formula & symmetry & case & functional & remark & relative energy taking the Pm atomic ordering with 46% unlike-species pairs as zero [meV per atom] \\
\hline
orthorhombic Cd$_{4}$S$_{2}$TeSe & Pmm2 & Pm chemical order, 62% hetero-pairs & DFT (PBEsol) & - & 5.188 \\
monoclinic ordered CdSe$_{0.375}$Te$_{0.625}$ & Pm & Pm chemical order, 54% hetero-pairs & hybrid DFT (HSE06) & doubtful: it includes the strain energy of another functional's geometry & -2.080 \\